Computed values

Calculations on Sc3AlInN5 (Cm) with DFT-PBEsol (remark: doubtful: it includes the strain energy of another functional's geometry) yield a formation energy referenced to the C2/m phases of Sc₃In₂N₅ and Sc₃Al₂N₅ of 19.18 meV/atom.